Computed values

LAK on r2SCAN geometries predicts that an O atom (bonded to 2 In and 2 Zn; 3.39 Å from the defect) at an O vacancy (charge 0; the missing O was bonded to 2 In and 1 Ga; nearest metals In at 1.9 Å, In at 2.0 Å, Ga at 2.9 Å, Zn at 3.9 Å and Zn at 4.0 Å) in low-density non-crystalline InGaZnO₄ (mass density 5.53 g/cm³) (remark: such values missed their lab check; a learned potential made the glass) has a ¹⁷O NMR quadrupolar coupling parameter C_Q of 2.79 MHz.